Simulation summary

| Formula | Space group | System | Functional | Remark | Result | experiment |
|---|---|---|---|---|---|---|
| CuInBr4 | I-4 | - | PET-MAD-S 1.6 (machine-learned potential) | - | mean atomic volume 31 Å³ per atom | - |
| Nb3C2 | P4/mbm | - | hybrid DFT (HSE06) | without LO-TO splitting | highest Γ-point phonon frequency 559 1/cm | - |
| Cu2AlGaO4 | R-3m | - | DFT (PBEsol) | - | mean atomic volume 10 Å³ per atom | - |
| Ga2In4P5As | P3m1 | - | GFN1-xTB (tight binding) | - | bulk modulus B 67 GPa | - |
| K2CaTa2O7 | I4/mmm | - | r2SCAN+rVV10 | - | m_e* 0.45 m0 | - |
| Sr3Au6Zn3AlGa2 | F222 | (010) plane strained biaxially by -1.5% | DFT (PBEsol) | - | density of states within about 0.4 eV of the Fermi energy 0.454 states/eV per atom; energy relative to the unstrained structure 1.495 meV atom⁻¹; mean biaxial stress (tension positive) -0.732 GPa | - |
| V2IrRh | Cmmm | +1.8% shear strain between [100] and [001] | r2SCAN+SOC | - | density of states within about 0.2 eV of the Fermi energy 0.549 states/eV per atom | - |
| L12 Fe3Ge | - | magnetic configuration: parallel | DFT (PBEsol) | - | calculated bandgap 0.0 eV | - |
| Sn2PN3 | P21 | - | DFT-LDA | - | mean atomic volume 13 Å³ per atom | - |
| Cd7BeS6Se2 | P3m1 | (11-20) plane strained biaxially by -1% | DFT (r2SCAN) | - | directional harmonic mean hole mass ⟨1/m_h*⟩⁻¹ 0.479 m0; energy relative to the unstrained structure 1.416 meV atom⁻¹; mean biaxial stress (tension positive) -0.797 GPa | - |
| C3H20N4S10 | Fmm2 | - | PET-OMAD-S+D3(BJ) (machine-learned potential) | - | mean atomic volume 13 Å³ per atom | - |
| antiperovskite Ba3SnO | Pm-3m | - | DFT (r2SCAN) | - | bulk modulus B 41 GPa | - |
| HfMnIrRh | F-43m | - | SOGGA11 | - | calculated bandgap 0.0 eV | - |
| CsCuAs | C2/m | -1.5% biaxial strain in the (100) plane | PET-OMAD-S (machine-learned potential) | - | mean atomic volume 29 Å³ per atom | - |
| In4SnC2Se | P-6m2 | - | DFT (r2SCAN) | - | density of states within about 0.2 eV of the Fermi energy 0.195 states/eV per atom | - |
| Li2InICl2 | I-42m | - | DFT (r2SCAN) | - | directional harmonic mean hole mass ⟨1/m_h*⟩⁻¹ 1.285 m0 | - |
| AuPbTeF | P4/nmm | - | BEEF-vdW | - | bulk modulus B 49 GPa | - |
| Si4Ge3Sn | Pmm2 | - | DFT (r2SCAN) | without LO-TO splitting | highest Γ-point phonon frequency 405 1/cm | - |
| NaBiS2 | R-3m | - | DFT (PBEsol) | - | ΔE_f -0.8 eV per atom | - |
| La2PdSb2 | P6_3/mmc | under 1.5 GPa | DFT (r2SCAN) | - | density of states within about 0.2 eV of the Fermi energy 0.177 states/eV per atom | - |
| NbC | P-6m2 | +0.8% uniaxial strain along [0001] | HSE12 | - | calculated bandgap 0.0 eV | unstrained NbC (NaCl type, Fm-3m): band gap 0 eV (a metal, no gap) |
| Hg3Cu7 | C2/m | +3% [001] uniaxial strain | DFT (PBEsol) | - | mean atomic volume 14 Å³ per atom | - |
| SrSi4O9 | P-6c2 | - | SevenNet-l3i5 (machine-learned potential) | - | bulk modulus B 134 GPa | - |
| Sc3Pt2In | P4/mmm | - | PET-OMat-S (machine-learned potential) | - | mean atomic volume 20 Å³ per atom | - |
| Ca2AlNbO6 | Fm-3m | - | DFT (r2SCAN) | - | mean atomic volume 11 Å³ per atom | - |
| AlSb | R-3m | under 4 GPa | TPSS | - | density of states within about 0.2 eV of the Fermi energy 0.506 states/eV per atom; average electron speed at the Fermi level 14.19 10⁵ m/s | - |
| BaSrSe2O8 | P-3m1 | - | SevenNet-0 (machine-learned potential) | - | C44 19.89 GPa; VRH Poisson's ratio 0.351; v_L (polycrystal) 4.123 km/s; transverse wave speed c_T in a polycrystalline solid 1.975 km/s; Debye temperature from elastic constants 245.9 K | - |
| RbSeO2F | P21/m | -1.6% biaxial strain in the (001) plane | r2SCAN+rVV10 | - | calculated minimum direct band gap 4.126 eV | - |
| Fe13Ge3 | Pm-3m | -3% [111] uniaxial strain | PET-OMat-S (machine-learned potential) | - | energy relative to the unstrained structure 9.865 meV atom⁻¹; σ_uniaxial (tensile > 0) -9.612 GPa | - |
| Ba3NiNb2O9 | P-3m1 | -2.25% uniaxial strain along [11-20] | DFT (r2SCAN) | - | avg. transverse strain ε_T 0.596 % | - |
| CaLi4P2 | R-3m | - | PET-MAD-S 1.6 (machine-learned potential) | - | mean atomic volume 17 Å³ per atom | - |
| VNiSi | Pnma | (010) plane strained biaxially by -3% | DFT (PBEsol) | - | density of states within about 0.4 eV of the Fermi energy 0.835 states/eV per atom; energy relative to the unstrained structure 16.30 meV atom⁻¹; mean biaxial stress (tension positive) -7.941 GPa | - |